crystal; space group; functional; ΔEf [eV atom⁻¹]
K4YNp3Se8; R-3m; r2SCAN+rVV10; -1.87